Relaxed structures from a DFT study of interstitial O near the interface of orthorhombic Hf0.5Zr0.5O2(100) on amorphous Al2O3

They can include metastable forms and reference structures, such as a clean host or a free molecule. Learned potentials proposed many of the starting structures, and made any amorphous part.

A periodic cell (Al54Hf25O182Zr25, charge +1, net moment 1 μB), relaxed in r2SCAN:
286
Lattice="11.3069 0 0 0.0483 11.343 0 0 0 24.4208" pbc="T T T"
O 7.149 4.029 0.009
O 6.22 1.638 0.076
O 3.646 8.184 0.107
O 7.572 8.682 0.106
O 4.496 10.798 0.1
O 1.415 3.416 0.171
O 4.69 4.519 0.198
O 8.781 6.156 0.218
O 10.082 10.123 0.361
O 8.993 2.176 0.49
O 11.055 6.468 0.461
O 1.811 10.981 0.52
Zr 6.437 11.133 0.942
Zr 1.921 1.643 1.134
Zr 4.161 6.405 1.067
Zr 8.882 4.21 1.175
Zr 11.086 8.473 1.289
Hf 9.883 0.637 1.54
Hf 5.534 3.057 1.453
Hf 1.104 5.039 1.465
Hf 7.544 7.24 1.537
Hf 3.275 9.739 1.463
O 3.798 1.843 1.786
O 8.188 10.951 1.962
O 10.671 4.036 2.067
O 1.565 8.595 2.056
O 5.923 6.183 2.24
O 9.461 7.913 2.419
O 0.42 1.133 2.496
O 7.315 3.407 2.539
O 2.829 5.628 2.529
O 5.113 10.211 2.466
O 6.071 1.224 2.683
O 3.872 8.002 2.728
O 1.641 3.401 2.783
O 8.369 5.671 2.785
O 10.622 10.218 2.813
O 0.386 6.386 3.072
O 7.115 8.538 3.105
O 2.66 10.945 3.107
O 9.401 1.763 3.209
O 4.89 3.936 3.214
Zr 4.369 0.637 3.731
Zr 8.827 9.664 3.728
Zr 11.162 2.88 3.806
Zr 2.126 7.42 3.799
Zr 6.597 5.127 3.88
Hf 7.564 1.836 4.078
Hf 3.093 4.075 4.132
Hf 9.892 6.357 4.081
Hf 5.335 8.652 4.101
Hf 0.829 10.893 4.104
O 3.18 2.011 4.617
O 10.007 4.327 4.648
O 0.95 8.852 4.631
O 7.716 11.11 4.611
O 5.451 6.612 4.7
O 0.155 1.267 5.13
O 2.418 5.815 5.127
O 9.221 8.087 5.085
O 4.691 10.385 5.12
O 6.945 3.523 5.182
O 5.809 1.295 5.363
O 1.32 3.539 5.407
O 8.107 5.823 5.378
O 3.564 8.121 5.375
O 10.361 10.366 5.397
O 8.848 2.008 5.819
O 4.358 4.28 5.837
O 11.14 6.555 5.797
O 6.632 8.843 5.798
O 2.091 11.065 5.827
Zr 1.957 1.777 6.425
Zr 8.752 4.073 6.428
Zr 4.231 6.358 6.424
Zr 11.01 8.623 6.405
Zr 6.508 10.895 6.404
Hf 9.982 0.602 6.73
Hf 0.967 5.131 6.736
Hf 7.768 7.409 6.723
Hf 5.501 2.86 6.757
Hf 3.262 9.683 6.755
O 6.089 6.237 7.248
O 3.794 1.694 7.294
O 10.591 3.961 7.29
O 1.543 8.558 7.282
O 8.326 10.798 7.294
O 0.461 1.091 7.737
O 2.738 5.641 7.713
O 7.27 3.39 7.771
O 9.532 7.933 7.759
O 5.055 10.183 7.801
O 6.153 1.133 8.032
O 8.456 5.657 7.99
O 3.905 7.939 8.001
O 10.662 10.186 8.015
O 1.618 3.369 8.055
O 0.376 6.269 8.448
O 9.403 1.738 8.48
O 4.898 3.958 8.486
O 7.167 8.492 8.452
O 2.687 10.788 8.498
Zr 6.627 5.142 9.028
Zr 2.126 7.363 9.022
Zr 4.396 0.561 9.066
Zr 11.115 2.841 9.068
Zr 8.855 9.694 9.084
Hf 0.828 10.803 9.31
Hf 7.609 1.831 9.43
Hf 3.103 3.983 9.381
Hf 9.889 6.369 9.366
Hf 5.39 8.561 9.417
O 5.369 6.519 9.825
O 3.191 1.943 9.947
O 0.932 8.79 9.912
O 10.051 4.341 9.98
O 7.705 11.145 9.961
O 2.435 5.707 10.245
O 0.197 1.171 10.312
O 6.99 3.561 10.368
O 9.292 8.095 10.418
O 4.734 10.31 10.516
O 8.055 5.87 10.552
O 10.304 10.415 10.62
O 5.735 1.323 10.715
O 1.301 3.454 10.726
O 3.521 8.045 10.668
O 6.77 8.866 11.015
O 8.875 1.99 11.161
O 4.352 4.209 11.213
O 11.112 6.582 11.183
O 2.105 10.899 11.2
Zr 1.879 1.538 11.569
Zr 4.103 6.257 11.65
Zr 8.615 4.149 11.665
Zr 11.054 8.725 11.652
Zr 6.514 10.842 11.713
Hf 0.803 5.023 11.911
Hf 7.878 7.4 11.977
Hf 3.385 9.518 12.126
Hf 9.993 0.581 12.172
Hf 5.348 2.732 12.214
O 5.908 6.811 12.356
O 10.425 4.085 12.646
O 2.364 5.915 12.733
O 8.439 10.638 12.698
O 3.427 1.985 12.804
O 1.496 8.508 12.802
O 0.362 1.583 12.936
O 7.1 3.388 12.983
O 8.323 5.697 13.116
O 9.682 8.037 13.134
O 11.091 10.319 13.115
O 6.129 0.918 13.213
O 5.185 9.809 13.199
O 3.816 7.703 13.437
O 1.343 3.856 13.765
O 7.378 8.256 13.835
O 9.407 1.936 13.906
Al 10.953 2.942 13.93
Al 5.625 7.785 13.909
O 2.837 10.446 13.906
O 4.468 3.841 14.089
Al 2.107 7.117 14.079
Al 8.686 9.476 14.086
Al 2.907 3.023 14.163
Al 1.176 9.87 14.185
Al 7.917 2.715 14.373
O 0.351 6.29 14.497
Al 10.218 7.29 14.736
Al 6.403 0.332 14.842
Al 7.702 5.72 14.767
O 5.959 6.094 14.821
Al 4.194 9.96 15.003
Al 4.508 5.177 15.215
O 2.011 1.956 15.336
O 1.591 8.407 15.301
O 7.782 10.549 15.253
O 8.124 4.118 15.441
O 2.805 5.832 15.355
O 10.038 8.998 15.391
O 6.972 1.824 15.51
Al 1.069 4.815 15.451
O 5.238 8.531 15.5
O 10.844 3.791 15.591
O 0.722 10.922 15.627
O 8.935 6.587 15.742
O 4.994 0.003 15.789
O 2.392 3.28 15.969
O 3.193 10.001 16.538
Al 1.575 0.761 16.57
Al 10.974 9.905 16.59
Al 9.417 3.951 16.675
O 4.474 4.918 16.97
Al 6.104 8.147 17
Al 2.215 8.649 16.952
Al 8.187 10.304 16.953
Al 7.326 2.006 17.198
O 1.167 5.308 17.241
O 9.077 2.305 17.324
O 7.842 8.63 17.316
O 6.664 6.463 17.438
O 9.793 10.864 17.437
Al 2.935 5.683 17.475
Al 4.345 11.04 17.484
Al 8.567 6.889 17.648
O 7.271 0.3 17.732
O 2.813 0.75 17.82
O 0.431 1.33 17.783
O 3.116 7.411 17.778
O 0.729 9.195 17.823
Al 5.954 4.871 17.924
O 5.336 9.448 17.909
O 6.445 3.219 17.965
O 9.018 5.08 17.987
Al 10.061 1.14 18.29
O 10.325 7.191 18.263
Al 0.219 5.898 18.599
O 5.05 0.309 19.013
Al 1.647 1.14 19.181
O 3.118 5.386 19.31
Al 0.041 8.37 19.309
Al 6.889 0.131 19.445
O 1.218 7.041 19.505
Al 5.002 9.265 19.6
O 1.681 2.888 19.742
O 5.848 4.975 19.685
O 7.986 6.831 19.721
O 10.213 2.168 19.794
O 10.861 4.79 19.799
Al 3.065 7.273 19.751
O 3.223 9.238 19.846
O 8.833 0.23 19.919
Al 9.042 5.159 19.936
O 4.998 7.526 19.871
O 0.539 11.22 19.992
O 9.825 8.943 20.131
Al 3.066 3.917 20.241
O 4.451 2.853 20.314
O 8.113 3.73 20.309
Al 6.308 6.496 20.337
O 6.439 10.043 20.345
Al 4.44 1.104 20.449
O 6.825 1.635 20.372
Al 0.094 3.253 20.418
Al 6.273 3.393 20.429
O 2.762 0.576 20.504
Al 8.611 2.02 20.625
Al 2.055 10.273 20.749
Al 10.265 10.62 20.655
O 0.819 8.978 20.986
Al 8.906 7.728 21.132
O 9.3 6.003 21.564
O 3.037 7.194 21.822
O 5.007 0.315 21.963
O 2.535 4.319 21.951
O 7.735 8.74 22.031
O 0.232 2.786 22.124
O 6.4 6.294 22.08
Al 6.332 10.319 22.098
O 6.212 3.546 22.257
O 8.735 2.078 22.398
O 0.469 6.363 22.449
Al 0.274 8.13 22.409
O 2.776 10.123 22.429
O 10.286 10.614 22.407
O 5.3 8.926 22.568
Al 2.136 5.92 22.656
O 9.865 8.017 22.849
Al 3.598 8.579 22.8
Al 1.807 2.996 22.918
Al 3.655 0.157 23.11
Al 6.596 7.813 23.116
Al 10.079 5.978 23.225
O 2.739 1.611 23.391
Al 7.275 2.538 23.352
Al 10.194 2.474 23.402
Al 6.043 5.003 23.374
Al 8.851 9.6 23.389
O 7.435 10.886 23.392
O 10.033 4.221 23.763
O 0.795 8.94 23.85
Al 0.264 10.709 23.795
O 11.166 1.121 24.226
O 2.35 5.887 24.41
O 5.998 6.695 24.361

A periodic cell (Al54Hf25O182Zr25, charge -2), relaxed in r2SCAN:
286
Lattice="11.3069 0 0 0.0483 11.343 0 0 0 24.4208" pbc="T T T"
O 7.106 3.942 0.006
O 6.179 1.596 0.063
O 1.357 3.389 0.14
O 8.6 6.108 0.137
O 3.6 8.171 0.107
O 7.51 8.691 0.123
O 4.461 10.778 0.08
O 4.69 4.48 0.206
O 10.076 10.052 0.384
O 9.022 2.178 0.532
O 11.114 6.419 0.494
O 1.794 10.96 0.511
Zr 6.413 11.104 0.931
Zr 1.908 1.634 1.116
Zr 8.858 4.24 1.141
Zr 4.133 6.383 1.054
Zr 11.105 8.28 1.221
Hf 5.541 3.044 1.45
Hf 1.073 5.053 1.415
Hf 9.88 0.603 1.546
Hf 7.545 7.202 1.504
Hf 3.253 9.729 1.456
O 3.782 1.826 1.772
O 8.16 10.951 1.945
O 1.554 8.589 2.044
O 10.648 4.04 2.059
O 5.933 6.14 2.213
O 9.441 7.916 2.4
O 0.421 1.133 2.48
O 7.314 3.407 2.54
O 2.797 5.632 2.518
O 5.095 10.212 2.455
O 6.062 1.223 2.689
O 3.874 7.997 2.719
O 1.632 3.395 2.772
O 8.373 5.667 2.786
O 10.568 10.279 2.868
O 0.375 6.421 3.063
O 7.095 8.535 3.091
O 2.649 10.943 3.105
O 9.403 1.754 3.216
O 4.878 3.932 3.203
Zr 4.355 0.645 3.726
Zr 8.8 9.659 3.709
Zr 11.151 2.891 3.783
Zr 2.121 7.438 3.788
Zr 6.594 5.131 3.874
Hf 7.568 1.845 4.075
Hf 3.079 4.088 4.112
Hf 9.889 6.376 4.069
Hf 5.333 8.667 4.089
Hf 0.809 10.905 4.101
O 3.183 2.025 4.609
O 10.02 4.345 4.645
O 0.951 8.871 4.62
O 7.719 11.123 4.608
O 5.453 6.629 4.675
O 0.158 1.289 5.124
O 2.422 5.831 5.104
O 9.225 8.105 5.068
O 4.696 10.405 5.114
O 6.952 3.534 5.173
O 5.816 1.312 5.373
O 1.33 3.556 5.41
O 8.113 5.84 5.367
O 3.567 8.143 5.366
O 10.384 10.383 5.443
O 8.858 2.027 5.82
O 4.368 4.301 5.816
O 11.15 6.577 5.784
O 6.639 8.867 5.785
O 2.102 11.094 5.821
Zr 1.961 1.797 6.427
Zr 8.766 4.092 6.423
Zr 4.244 6.381 6.415
Zr 11.024 8.645 6.414
Zr 6.523 10.92 6.41
Hf 10.001 0.631 6.746
Hf 0.981 5.16 6.727
Hf 7.78 7.434 6.71
Hf 3.276 9.716 6.748
Hf 5.504 2.89 6.759
O 6.106 6.255 7.222
O 3.798 1.724 7.29
O 10.602 3.998 7.291
O 1.562 8.595 7.26
O 8.334 10.846 7.301
O 0.479 1.126 7.734
O 7.277 3.421 7.749
O 2.745 5.687 7.673
O 9.542 7.958 7.722
O 5.066 10.226 7.798
O 8.473 5.684 7.976
O 3.936 7.976 7.983
O 6.157 1.174 8.052
O 1.63 3.42 8.083
O 10.666 10.224 8.051
O 0.402 6.302 8.435
O 7.182 8.542 8.423
O 9.425 1.785 8.487
O 4.901 3.997 8.478
O 2.699 10.817 8.496
Zr 6.659 5.165 9.023
Zr 2.15 7.41 9.015
Zr 4.398 0.61 9.085
Zr 11.141 2.896 9.097
Zr 8.869 9.72 9.104
Hf 0.85 10.832 9.344
Hf 7.641 1.854 9.44
Hf 3.115 4.019 9.422
Hf 9.92 6.373 9.355
Hf 5.415 8.617 9.408
O 5.445 6.582 9.79
O 3.183 1.979 9.947
O 0.946 8.821 9.89
O 10.029 4.345 9.979
O 7.723 11.181 9.97
O 2.552 5.791 10.2
O 0.217 1.232 10.292
O 7.073 3.598 10.337
O 9.339 8.099 10.327
O 8.089 5.903 10.54
O 4.758 10.363 10.511
O 3.572 8.104 10.63
O 5.755 1.372 10.739
O 10.314 10.456 10.678
O 1.326 3.559 10.839
O 6.826 8.93 10.998
O 8.889 1.986 11.201
O 4.454 4.232 11.185
O 11.142 6.577 11.178
O 2.099 10.954 11.194
Zr 1.829 1.626 11.587
Zr 4.164 6.294 11.6
Zr 8.644 4.173 11.68
Zr 11.056 8.733 11.694
Zr 6.528 10.892 11.738
Hf 7.917 7.439 11.951
Hf 3.381 9.556 12.1
Hf 0.769 5.156 12.197
Hf 9.956 0.58 12.262
Hf 5.329 2.75 12.265
O 5.938 6.872 12.332
O 10.45 4.034 12.708
O 1.545 8.515 12.73
O 3.43 1.974 12.755
O 2.613 5.726 12.756
O 8.39 10.711 12.776
O 9.54 8.274 12.929
O 0.343 1.587 12.99
O 7.116 3.39 12.975
O 8.342 5.722 13.081
O 5.214 9.808 13.183
O 11.097 10.319 13.184
O 6.089 0.934 13.261
O 3.814 7.735 13.377
Al 5.605 7.81 13.886
O 7.386 8.161 13.936
O 2.846 10.438 13.884
O 9.385 1.958 14.003
Al 10.952 2.935 14.044
Al 2.164 7.061 14.019
O 1.399 3.69 14.129
O 0.557 6.13 14.057
Al 8.712 9.403 14.11
O 4.475 3.739 14.152
Al 1.194 9.852 14.202
Al 2.958 2.814 14.265
Al 7.902 2.802 14.421
Al 7.699 5.927 14.712
O 5.916 6.123 14.783
Al 6.441 0.35 14.876
Al 4.195 9.996 14.982
Al 4.523 5.147 15.174
O 1.561 8.352 15.249
O 7.827 10.564 15.268
O 8.005 4.261 15.427
O 2.863 5.859 15.408
Al 0.932 4.996 15.501
O 5.171 8.537 15.472
O 2.696 1.792 15.554
O 6.971 1.865 15.552
O 10.723 3.885 15.628
O 10.015 9.071 15.593
O 0.776 10.988 15.622
O 5.118 11.277 15.848
O 8.71 6.669 15.954
Al 10.247 7.414 16.254
Al 1.754 0.813 16.52
O 3.166 9.969 16.481
O 0.119 6.213 16.638
Al 9.287 4.178 16.658
Al 11.028 10.099 16.656
O 4.578 4.787 16.92
Al 2.209 8.587 16.896
Al 5.96 8.204 16.994
Al 8.215 10.336 16.969
Al 7.319 2.022 17.244
O 9.05 2.472 17.28
O 1.628 4.566 17.321
Al 3.079 5.554 17.437
O 7.635 8.75 17.389
O 6.458 6.557 17.544
Al 4.315 10.987 17.503
O 9.804 11.012 17.494
O 0.52 1.398 17.714
O 7.327 0.333 17.794
O 3.07 7.316 17.757
O 0.73 9.175 17.788
Al 5.995 4.857 17.944
Al 8.244 7.012 17.873
O 2.772 0.554 17.95
O 9.966 7.627 18.038
O 5.16 9.407 17.957
Al 10.145 1.348 18.086
O 6.454 3.188 18.1
O 8.791 5.187 18.072
Al 0.496 5.567 18.301
O 5.066 0.322 18.995
Al 1.627 1.06 19.21
Al 11.246 8.284 19.218
O 1.067 6.906 19.313
O 3.145 5.367 19.356
Al 6.869 0.084 19.492
O 10.847 4.656 19.546
Al 4.917 9.202 19.647
O 5.875 4.965 19.704
Al 2.986 7.217 19.722
O 10.162 2.02 19.752
O 1.652 2.804 19.798
O 7.88 6.929 19.763
O 3.144 9.169 19.829
Al 9.055 5.087 19.912
O 4.91 7.479 19.927
O 0.51 11.157 20.007
O 8.664 0.093 20.187
Al 3.03 3.872 20.246
O 9.818 8.884 20.2
O 4.423 2.825 20.299
O 8.155 3.649 20.33
Al 4.422 1.072 20.439
O 6.771 1.607 20.41
Al 0.031 3.17 20.364
Al 6.27 3.357 20.381
Al 6.242 6.492 20.378
O 6.349 9.984 20.351
O 2.747 0.513 20.551
Al 8.566 1.903 20.666
Al 2.001 10.199 20.741
Al 10.208 10.581 20.669
O 0.825 8.837 20.916
Al 8.867 7.699 21.162
O 9.341 5.974 21.481
O 2.984 7.153 21.809
O 2.485 4.272 21.942
O 4.986 0.286 21.967
O 0.145 2.76 22.091
O 6.431 6.278 22.102
O 7.72 8.737 22.064
Al 6.314 10.285 22.102
O 6.181 3.549 22.226
O 8.69 2.037 22.436
O 0.439 6.31 22.428
Al 0.243 8.076 22.371
O 2.742 10.068 22.415
O 10.304 10.53 22.421
Al 2.102 5.875 22.65
O 5.267 8.891 22.567
Al 3.558 8.529 22.797
Al 1.733 2.951 22.886
O 9.834 7.942 22.89
Al 3.607 0.119 23.081
Al 6.571 7.799 23.138
Al 7.191 2.501 23.311
Al 10.04 5.978 23.27
O 2.688 1.579 23.365
Al 10.144 2.45 23.432
Al 6.038 4.987 23.392
Al 8.837 9.58 23.419
O 7.416 10.872 23.393
O 10.001 4.212 23.748
O 0.791 8.892 23.805
Al 0.247 10.646 23.818
O 11.136 1.072 24.207
O 5.902 6.692 24.342
O 2.406 5.824 24.376

A periodic cell (Al54Hf25O182Zr25, charge -2), relaxed in r2SCAN:
286
Lattice="11.3069 0 0 0.0483 11.343 0 0 0 24.4208" pbc="T T T"
O 6.215 1.565 0.093
O 1.374 3.413 0.134
O 7.097 3.947 0.064
O 8.579 6.12 0.144
O 3.65 8.178 0.104
O 4.472 10.768 0.074
O 4.688 4.47 0.219
O 7.473 8.731 0.15
O 8.955 2.186 0.45
O 10.103 10.143 0.398
O 11.115 6.341 0.543
O 1.818 11.021 0.52
Zr 6.422 11.059 0.935
Zr 4.146 6.383 1.046
Zr 1.911 1.671 1.125
Zr 8.873 4.269 1.128
Zr 11.053 8.26 1.088
Hf 1.101 5.042 1.428
Hf 3.219 9.722 1.439
Hf 9.873 0.641 1.539
Hf 5.554 3.026 1.458
Hf 7.534 7.219 1.508
O 3.788 1.817 1.783
O 10.659 3.976 2.027
O 1.499 8.555 1.997
O 8.162 10.97 1.95
O 5.927 6.168 2.228
O 9.464 7.936 2.393
O 5.076 10.203 2.45
O 0.421 1.148 2.48
O 2.824 5.626 2.523
O 7.32 3.412 2.558
O 6.058 1.213 2.708
O 3.842 8.005 2.72
O 1.646 3.387 2.777
O 8.381 5.679 2.78
O 10.539 10.343 2.886
O 0.389 6.329 3.119
O 7.093 8.548 3.099
O 2.637 10.916 3.114
O 9.39 1.777 3.208
O 4.887 3.929 3.209
Zr 4.343 0.636 3.72
Zr 8.804 9.671 3.709
Zr 11.148 2.896 3.78
Zr 2.09 7.435 3.767
Zr 6.598 5.131 3.866
Hf 7.559 1.848 4.077
Hf 3.085 4.094 4.115
Hf 9.891 6.383 4.069
Hf 5.315 8.662 4.078
Hf 0.796 10.907 4.095
O 3.179 2.021 4.614
O 10.005 4.345 4.641
O 0.926 8.865 4.611
O 7.72 11.126 4.619
O 5.442 6.625 4.678
O 0.147 1.29 5.124
O 2.418 5.836 5.109
O 9.217 8.11 5.074
O 4.69 10.4 5.113
O 6.94 3.537 5.181
O 5.806 1.308 5.38
O 1.324 3.558 5.408
O 8.102 5.842 5.364
O 3.553 8.145 5.366
O 10.376 10.381 5.454
O 8.85 2.029 5.824
O 4.356 4.299 5.826
O 11.131 6.577 5.802
O 6.623 8.864 5.788
O 2.091 11.091 5.829
Zr 1.953 1.795 6.419
Zr 8.756 4.095 6.416
Zr 4.23 6.386 6.406
Zr 11.013 8.643 6.414
Zr 6.513 10.913 6.404
Hf 9.989 0.629 6.742
Hf 0.973 5.16 6.721
Hf 7.769 7.436 6.703
Hf 3.268 9.713 6.744
Hf 5.497 2.886 6.755
O 6.095 6.258 7.223
O 3.785 1.726 7.3
O 10.592 3.994 7.293
O 1.551 8.595 7.264
O 8.322 10.843 7.307
O 0.466 1.124 7.737
O 7.268 3.418 7.749
O 2.736 5.679 7.675
O 9.528 7.96 7.735
O 5.054 10.223 7.801
O 8.465 5.681 7.97
O 3.921 7.973 7.988
O 6.144 1.171 8.054
O 1.617 3.414 8.08
O 10.655 10.22 8.053
O 0.392 6.3 8.439
O 7.168 8.532 8.427
O 9.411 1.783 8.49
O 4.896 3.994 8.483
O 2.689 10.816 8.503
Zr 6.645 5.172 9.012
Zr 2.138 7.406 9.014
Zr 4.388 0.603 9.082
Zr 11.122 2.893 9.084
Zr 8.853 9.72 9.103
Hf 9.903 6.382 9.35
Hf 0.834 10.831 9.333
Hf 7.621 1.855 9.434
Hf 3.109 4.02 9.397
Hf 5.402 8.603 9.411
O 5.409 6.567 9.796
O 0.938 8.822 9.895
O 3.175 1.984 9.952
O 10.03 4.352 9.991
O 7.71 11.181 9.971
O 2.544 5.78 10.189
O 0.203 1.226 10.3
O 7.048 3.599 10.328
O 9.327 8.105 10.351
O 8.072 5.904 10.53
O 4.754 10.353 10.515
O 3.555 8.098 10.648
O 5.737 1.371 10.741
O 10.303 10.454 10.667
O 1.297 3.561 10.818
O 6.824 8.917 10.99
O 8.873 1.988 11.196
O 4.409 4.227 11.211
O 11.13 6.586 11.163
O 2.107 10.951 11.205
Zr 1.832 1.607 11.571
Zr 4.131 6.284 11.612
Zr 8.605 4.165 11.665
Zr 11.051 8.748 11.681
Zr 6.526 10.876 11.73
Hf 7.91 7.432 11.957
Hf 0.721 5.107 12.112
Hf 3.39 9.555 12.117
Hf 9.966 0.599 12.259
Hf 5.292 2.731 12.273
O 5.916 6.865 12.313
O 10.4 4.051 12.717
O 2.462 5.833 12.716
O 1.538 8.537 12.735
O 3.397 1.979 12.779
O 8.41 10.69 12.77
O 0.361 1.625 12.986
O 7.087 3.354 12.966
O 9.598 8.184 12.993
O 8.294 5.697 13.072
O 5.219 9.783 13.183
O 11.116 10.348 13.151
O 6.064 0.901 13.251
O 3.81 7.722 13.411
Al 5.617 7.786 13.881
O 7.379 8.185 13.876
O 2.864 10.422 13.922
O 9.406 1.937 13.983
Al 10.959 2.965 14.04
O 1.355 3.826 14.044
Al 2.119 7.105 13.995
O 0.344 6.291 14.09
Al 8.712 9.39 14.104
Al 2.881 2.882 14.241
O 4.408 3.782 14.155
Al 1.193 9.887 14.204
Al 7.887 2.718 14.383
Al 7.678 5.806 14.724
O 5.901 6.077 14.757
Al 6.396 0.268 14.859
Al 4.181 9.906 15.035
Al 4.444 5.186 15.197
Al 10.508 7.177 15.243
O 1.523 8.368 15.237
O 2.752 5.859 15.332
O 7.795 10.493 15.277
O 8.03 4.16 15.4
O 10.074 8.969 15.44
O 6.979 1.767 15.509
O 2.48 1.907 15.53
O 5.249 8.501 15.488
O 10.764 3.882 15.638
Al 0.958 5.043 15.605
O 0.772 10.931 15.664
O 8.88 6.604 15.776
O 5.063 11.249 15.846
Al 1.698 0.821 16.526
Al 9.305 4.021 16.643
O 0.112 6.413 16.552
O 3.189 9.836 16.55
Al 11.011 9.933 16.617
O 4.503 4.832 16.939
Al 2.154 8.491 16.928
Al 6.09 8.127 16.989
Al 8.213 10.279 16.973
Al 7.321 1.942 17.198
O 9.063 2.33 17.249
O 1.494 4.707 17.402
O 6.604 6.451 17.39
O 7.831 8.62 17.359
O 9.816 10.909 17.446
Al 4.319 10.912 17.519
Al 3.025 5.519 17.621
O 0.51 1.368 17.747
Al 8.476 6.862 17.688
O 7.303 0.26 17.781
O 3.119 7.286 17.759
O 0.661 9.068 17.821
O 2.798 0.557 17.901
O 6.443 3.155 17.939
Al 6.008 4.816 17.879
O 5.329 9.377 17.943
O 8.816 5.05 17.984
Al 10.14 1.234 18.132
Al 0.251 5.835 18.302
O 10.121 7.046 18.616
O 5.063 0.208 19.056
Al 1.658 1.07 19.198
O 3.234 5.358 19.43
O 1.223 6.932 19.378
Al 11.317 8.238 19.356
Al 6.92 0.085 19.503
O 10.87 4.707 19.61
O 5.877 4.909 19.645
Al 4.998 9.232 19.636
O 10.198 2.074 19.73
O 7.81 6.849 19.678
Al 3.042 7.231 19.749
O 1.701 2.809 19.791
O 3.205 9.197 19.817
Al 9.119 5.194 19.878
O 4.954 7.495 19.903
O 0.547 11.173 20.009
O 8.74 0.167 20.096
O 9.821 8.988 20.146
O 6.822 1.65 20.333
Al 0.076 3.216 20.332
Al 3.06 3.867 20.289
Al 4.437 1.07 20.447
O 4.458 2.819 20.352
O 8.183 3.752 20.352
Al 6.215 6.424 20.357
O 6.464 9.972 20.393
O 2.768 0.525 20.539
Al 6.303 3.38 20.467
Al 8.609 1.995 20.619
Al 2.044 10.207 20.742
Al 10.247 10.64 20.672
Al 8.789 7.744 20.87
O 0.829 8.863 20.965
O 9.374 6.176 21.49
O 3.039 7.172 21.818
O 5.016 0.309 21.973
O 2.501 4.303 21.962
O 0.179 2.788 22.071
O 6.389 6.226 22.084
O 7.869 8.621 22.095
Al 6.314 10.326 22.127
O 6.253 3.5 22.288
O 8.739 2.033 22.387
O 2.82 10.082 22.393
O 10.345 10.512 22.421
O 0.452 6.389 22.464
Al 0.243 8.152 22.453
O 5.342 8.881 22.553
Al 2.11 5.917 22.65
Al 3.623 8.544 22.796
Al 1.753 2.974 22.885
Al 3.63 0.144 23.092
Al 6.63 7.755 23.113
Al 10.035 6.047 23.285
O 9.973 7.998 23.334
O 2.713 1.605 23.36
Al 7.32 2.472 23.414
Al 10.173 2.489 23.383
Al 6.045 4.956 23.408
Al 8.873 9.556 23.447
O 7.464 10.861 23.366
O 9.967 4.246 23.703
O 0.919 8.994 23.814
Al 0.274 10.708 23.834
O 11.15 1.134 24.208
O 5.933 6.676 24.338
O 2.414 5.848 24.382
